{"formula": "tetragonal Cd1 Mg1 Se2", "sg": "P-4m2, No. 115", "xc": "r2SCAN+rVV10 and r2SCAN", "strongest infrared line wavenumber [cm^-1]": 280, "intensity of the strongest IR band [km/mol]": 370, "sum of infrared (IR) band intensities [km/mol]": 865, "highest polar LO phonon frequency [cm^-1]": 323}
{"formula": "cubic Ge1 Si7", "sg": "P-43m, No. 215", "xc": "r2SCAN meta-GGA", "strongest infrared line wavenumber [cm^-1]": 440, "intensity of the strongest IR band [km/mol]": 1.18, "sum of infrared (IR) band intensities [km/mol]": 2.05, "highest polar LO phonon frequency [cm^-1]": 506}
{"formula": "rhombohedral Ba3 Bi1 La1 S6", "sg": "R-3c, No. 167", "xc": "r2SCAN+rVV10 and r2SCAN", "strongest infrared line wavenumber [cm^-1]": 149, "intensity of the strongest IR band [km/mol]": 2211, "sum of infrared (IR) band intensities [km/mol]": 5490, "highest polar LO phonon frequency [cm^-1]": 292}
{"formula": "Mg2Si2AsP3", "sg": "C2", "xc": "r2SCAN meta-GGA", "strongest infrared line wavenumber [cm^-1]": 472, "intensity of the strongest IR band [km/mol]": 788, "sum of infrared (IR) band intensities [km/mol]": 3567, "highest polar LO phonon frequency [cm^-1]": 508}
{"formula": "SnV4O12", "sg": "C2", "xc": "r2SCAN meta-GGA", "strongest infrared line wavenumber [cm^-1]": 683, "intensity of the strongest IR band [km/mol]": 7285, "sum of infrared (IR) band intensities [km/mol]": 19856, "highest polar LO phonon frequency [cm^-1]": 1075}
{"formula": "triclinic Ca2 N3 W1", "sg": "P-1, No. 2", "xc": "r2SCAN meta-GGA", "strongest infrared line wavenumber [cm^-1]": 802, "intensity of the strongest IR band [km/mol]": 1777, "sum of infrared (IR) band intensities [km/mol]": 4908, "highest polar LO phonon frequency [cm^-1]": 945}
{"formula": "tetragonal Dy2 O2 Te1", "sg": "I4/mmm, No. 139", "xc": "r2SCAN meta-GGA", "strongest infrared line wavenumber [cm^-1]": 371, "intensity of the strongest IR band [km/mol]": 2537, "sum of infrared (IR) band intensities [km/mol]": 3958, "highest polar LO phonon frequency [cm^-1]": 559}
{"formula": "monoclinic Ni1 O8 Ta2 Zn2", "sg": "C2/c, No. 15", "xc": "r2SCAN+U and HSE06", "strongest infrared line wavenumber [cm^-1]": 494, "intensity of the strongest IR band [km/mol]": 1263, "sum of infrared (IR) band intensities [km/mol]": 11719, "highest polar LO phonon frequency [cm^-1]": 848}
{"formula": "monoclinic In1 Ir1 O6 Sr2", "sg": "C2/m, No. 12", "xc": "PBEsol+U", "strongest infrared line wavenumber [cm^-1]": 587, "intensity of the strongest IR band [km/mol]": 2095, "sum of infrared (IR) band intensities [km/mol]": 9497, "highest polar LO phonon frequency [cm^-1]": 697}
{"formula": "double perovskite Eu2MgIrO6", "xc": "PBEsol+U", "strongest infrared line wavenumber [cm^-1]": 439, "intensity of the strongest IR band [km/mol]": 973, "sum of infrared (IR) band intensities [km/mol]": 7937, "highest polar LO phonon frequency [cm^-1]": 654}
{"formula": "Cs2NaC6N9", "sg": "P63/m", "xc": "r2SCAN meta-GGA", "strongest infrared line wavenumber [cm^-1]": 2246, "intensity of the strongest IR band [km/mol]": 6125, "sum of infrared (IR) band intensities [km/mol]": 8029, "highest polar LO phonon frequency [cm^-1]": 2314}
{"formula": "monoclinic Ca1 O3 Se1", "sg": "P21/c, No. 14", "xc": "r2SCAN meta-GGA", "strongest infrared line wavenumber [cm^-1]": 732, "intensity of the strongest IR band [km/mol]": 634, "sum of infrared (IR) band intensities [km/mol]": 2753, "highest polar LO phonon frequency [cm^-1]": 859}